## CsAcS$_2$ (P6$_3$/mmc)
SevenNet-l3i5 (machine-learned potential) results
volume per atom: 35.6 Å³/atom